{"compound": "Si(100)-(2×1), with one H on each dimer atom, then modified (added HF: 0.8 per nm²)", "system": "recoil ejection of F from the surface, kick along the outward normal to the F atom, which has 1 F-Si bond to the surface and is outermost, 1.18 nm² cell at 0 K", "method": "r2SCAN meta-GGA", "remark": "this method missed its lab check on differences between elements' cohesive energies", "rigid dissociation energy for loss of neutral F (no atoms relaxed) [eV]": 5.96}
{"compound": "a-Si3N4 with an areal density of 4.3 per nm² for NH2 and 4.3 per nm² for NH", "system": "reaction N-H* + MoO2Cl2 → N-MoO2Cl* + HCl at a full inhibitor layer of 1,2-ethanedithiol (bound by ethanedithiol + NH2* → C2H5S2* + NH3; 3.4 per nm²), less one molecule per cell,, 1.16 nm² cell", "method": "ωB97M-V//r²SCAN+rVV10", "remark": "not checked against measurements; an unconfirmed saddle; its edge-sharing tetrahedra may be unusually reactive; one patch of a glass that a learned potential made; the reference layer relaxed to a lower form; the slab has a lower form", "saddle-point energy relative to the isolated reactants [eV]": 0.01, "activation barrier relative to the adsorbed state [eV]": 0.97}
{"compound": "MeC(NMe)2* + HCOOH* → MeC(NMe)(NHMe)* + HCOO* on Ru(10-11)", "system": "HMe-amd: N,N'-dimethylacetamidine, Me-amd: N,N'-dimethylacetamidinate", "method": "rev-vdW-DF2", "remark": "this method missed its lab check", "ETS − EIS, with the reactants adsorbed separately as the initial state [eV]": 0.56}
{"compound": "amorphous SiO2 with 4.1 OH per nm²", "system": "C atom (in C5H13O2Si; bonded to 3 H and C) of the adsorbed product of the step O-H* + Si(nPr)(OMe)3 → O-Si(nPr)(OMe)2* + MeOH, coverage 0.69 per nm²", "method": "r²SCAN on r²SCAN+rVV10 geometries", "remark": "one small patch, and a learned potential made the glass; the surface is metastable, as it has a lower form; the product may have lower forms", "Bader charge on C in the ground state [e]": 0.01, "q_Bader(C) with the core hole (hole charge included) [e]": -1.09, "number of electrons gained by the adsorbate on core-hole formation from Bader analysis, which overestimates the charge transfer": 0.05}
{"compound": "a free-standing (-101) film of 6 cation layers cut from monoclinic (P21/c) HfO2", "system": "bare", "method": "HSE06 on r²SCAN+rVV10 geometries", "remark": "not checked against measurements; the k-mesh can miss a band edge", "ionization energy averaged over both surfaces [eV]": 7.49, "depth of the conduction band minimum below the vacuum level, averaged over both faces [eV]": 1.55, "computed VBM–CBM gap (counting any surface states) [eV]": 5.9}
{"compound": "second transition state in the aqueous cleavage of the Si-O bond of Si(OSi(OH)3)F2-OSi(OH)3 (a cluster model of SiO2) by HF with H3O⁺", "system": "3 further explicit waters, etchant at 1 mol/L, its parts already together, associative path; at this point: H transfer", "method": "B3LYP-D4/C-PCM", "Si–O distance to the leaving group [angstrom]": 1.857, "magnitude of the imaginary vibrational frequency [cm⁻¹]": 332}
{"compound": "gas-phase ion-pair formation e⁻ + MeN=CH2 → H2CN⁺ (rearranged) + CH3⁻ + e⁻", "system": "parent molecule: N-methylmethanimine", "method": "B2GP-PLYP-D3(BJ)//ωB97X-D3(BJ)", "remark": "not checked against measurements", "0 K thermochemical limit for the reaction [eV]": 10.39}
{"compound": "dissociation of adsorbed CH2CN into adsorbed CHCN and H on Mo(110)", "method": "r²SCAN+rVV10//rev-vdW-DF2", "remark": "not checked against measurements", "ΔE of reaction with adsorbates at infinite separation [eV]": -0.36}
{"compound": "reaction Ru(PF3)4(g) → Ru(PF3)3(g) + PF3(g)", "method": "B2GP-PLYP-D3(BJ)//ωB97X-D3(BJ)", "remark": "not checked against measurements; a ground state's spin is unsure", "bond dissociation energy (BDE) at 0 K [eV]": 2.02}
{"compound": "gaseous SrF", "system": "name: strontium monofluoride", "method": "binary-encounter-Bethe (BEB) theory on Hartree-Fock orbitals with an ωB97M-V threshold", "remark": "not checked against measurements", "Maxwellian EII rate coefficient at kT_e = 2 eV [m³/s]": 4.1e-15, "Maxwellian EII rate coefficient at kT_e = 3 eV [m³/s]": 1.3e-14, "Maxwellian EII rate coefficient at kT_e = 5 eV [m³/s]": 3.5e-14, "Maxwellian EII rate coefficient at kT_e = 10 eV [m³/s]": 8.5e-14}
{"compound": "low-density a-InGaZnO4 model with ρ = 4.75 g·cm⁻³", "system": "O atom (bonded to 2 In and 1 Ga at 1.90 to 2.07 Å), defect-free, quenched sample 8", "method": "r2SCAN meta-GGA", "remark": "such values missed their lab check; a learned potential made the glass", "¹⁷O quadrupole coupling constant (C_Q) [MHz]": 5.48, "electric-field-gradient (EFG) asymmetry η": 0.63}
{"compound": "reaction Ti(N(CH3)2)2Cl2* → Ti(N(CH3)2)Cl2* + N(CH3)2* on Si-terminated C54-TiSi2(111) precovered with 17.6 Si per nm²", "system": "1.36 nm² cell", "method": "harmonic transition-state theory on r²SCAN+rVV10//rev-vdW-DF2", "remark": "the same calculation in rev-vdW-DF2 missed its lab check on clean surfaces' barriers; the surface itself rearranges; the layer rearranges into a lower form than its reference; the layer has a lower arrangement that the search missed; the saddle has no imaginary mode on a rigid slab; counts from the reactant's rearranged layer; the search may have missed a lower arrangement of the layer; DFT didn't follow the whole path", "log10 kf(200 °C) in s⁻¹": 9.5, "log10 kf(300 °C) in s⁻¹": 9.9, "log10 kf(400 °C) in s⁻¹": 10.2, "lg(k_rev/s⁻¹) at 300 °C, site-normalised, unit coverages": -2.6}
{"compound": "reaction WO2I2(g) + e⁻ → WO2I⁺(g) + I(g) + 2e⁻", "method": "r²SCAN-D4//ωB97X-D3(BJ)", "remark": "not checked against measurements", "0 K thermochemical limit for the reaction [eV]": 12.36}
{"compound": "(21-30)-plane 180° domain wall of wz-AlN", "system": "an IDB* with a kink every 2½ cells, whose step moves those kinks, at -2% biaxial strain across the polar axis", "method": "HSE06 on r²SCAN+rVV10 geometries", "remark": "not checked against measurements; small changes of the gap are unreliable", "computed VBM–CBM gap (of a single domain, on the supercell's k-mesh) [eV]": 6.0, "computed VBM–CBM gap (with the walls, on the supercell's k-mesh) [eV]": 5.9, "VBM position relative to the single-domain VBM [eV]": 0.08, "ΔE_CBM (vs. single domain) [eV]": -0.02}
{"compound": "non-crystalline In-Zn oxide of metal composition In:Zn = 1:1", "system": "Zn atom (neighbours O at 1.97, 1.99, 2.17 and 2.24 Å; H at 1.68 Å; nearest metal Zn at 2.83 Å; 1.68 Å from the defect) at interstitial H (charge -1; as H on metal; nearest metals Zn at 1.7 Å, In at 1.8 Å, Zn at 2.7 Å, Zn at 2.8 Å and Zn at 2.8 Å)", "method": "r²SCAN ΔSCF", "remark": "not checked against measurements; a learned potential made the glass; usually not the lowest form at this charge; without the cell's charged background, about 0.2 eV higher per unit of positive charge", "Zn 2p binding energy relative to the average for zinc in the defect-free film [eV]": 0.12}
{"compound": "Cl adatom on freestanding monolayer 1T-ZrS2", "method": "r²SCAN+rVV10", "remark": "such values missed their lab check", "charge-state transition level (+/-) referenced to the VBM [eV]": 0.60, "charge-state transition level (+/-) under the CBM [eV]": 0.94, "vacuum-aligned ε(+1/-1) [eV]": -6.20}
{"compound": "organosilicate glass (SiCOH) with 25% of its bridges as Si-CH2-Si (Si32C16O48H32 model)", "system": "one CH4 molecule, at one cell's lowest site, centred 3.17 Å from the nearest atom of the undisturbed glass, closest contact H to H 2.69 Å, at rest", "method": "r²SCAN+rVV10", "remark": "the glass is a bond-switching model", "Bader charge q_mol of the molecule [e]": 0.00, "longest molecular bond length [angstrom]": 1.093, "max. atomic displ. (host atoms) [angstrom]": 0.05, "ΔE_strain of the amorphous host [eV]": 0.00}
{"compound": "gaseous WO(OMe)", "system": "name: methoxooxotungsten", "method": "binary-encounter-Bethe (BEB) theory on Hartree-Fock orbitals with an ωB97M-V threshold", "remark": "not checked against measurements; Hartree-Fock's electronic state may differ from DFT's", "maximum total electron-impact ionization cross section [Å²]": 10.1, "electron energy at the peak of the ionisation cross section [eV]": 83}
{"compound": "Nd/Ta co-substituted anatase TiO2 with 1 Nd and 1 Ta on the Ti sublattice per 8 f.u.", "system": "lowest arrangement found, stress-free, space group P1, the ideal anatase cell's axes a ≤ b", "method": "DFT-LDA", "remark": "not checked against measurements; includes local shifts around the defects", "average polar displacement of Ti along a [angstrom]": 0.029, "mean Ti polar displacement along the b axis [angstrom]": 0.015, "c component of the average Ti polar displacement [angstrom]": 0.077}
{"compound": "gas-phase reaction AlMe2(CH2tBu) → AlMe2 + CH2tBu", "method": "ωB97M-V//PBE0-D3(BJ)", "remark": "not checked against measurements", "ΔH_diss(298 K) of the bond [kJ mol⁻¹]": 341.3, "ΔrG (298 K, 1 bar) [kJ mol⁻¹]": 286, "ΔrG (500 K, 1 bar) [kJ mol⁻¹]": 247, "ΔrG (700 K, 1 bar) [kJ mol⁻¹]": 208}
{"compound": "pristine W(110)", "system": "bis(ethylcyclopentadienyl)ruthenium adsorbed on a full inhibitor layer of (dimethylamino)trimethylsilane (bound by SiMe3(NMe2) → SiC5H14N* + ½ H2; 2.0 per nm²), 1.48 nm² cell", "method": "rev-vdW-DF2//r²SCAN+rVV10", "remark": "not checked against measurements", "non-dissociative adsorption energy (negative if bound) [eV]": -0.58}
{"compound": "3-atom Rh cluster on bare bixbyite In2O3(111)", "system": "lowest form found, including any reaction with the surface", "method": "rev-vdW-DF2", "remark": "the same calculation in r2SCAN+rVV10 missed its lab check; it reacts with the surface, and a lower structure may well be missing", "Eb/n relative to isolated adatoms (positive = attractive) [eV]": 0.92, "E_f/atom, referenced to the bulk metal [eV]": 1.94, "per-atom atomization energy of the supported cluster, to free atoms and the bare surface [eV]": 4.17}
{"compound": "Heusler YAg2In", "system": "r2SCAN structure", "method": "DFT (PBEsol)", "ρ₀λ product (constant mean free path approximation) [×10⁻¹⁶ Ω m²]": 15.7}
{"compound": "Ru2Si", "space_group": "Pnma", "system": "Si_Ru–V_Ru defect complex", "method": "RPBE + transition-state theory with r²SCAN vibrations", "remark": "the same calculation in r2SCAN missed its lab check on diffusion in compounds; a lower path may exist", "log₁₀ of the defect's own diffusivity parallel to c (cm²/s, not multiplied by defect concentration) at 300 °C": -14.2}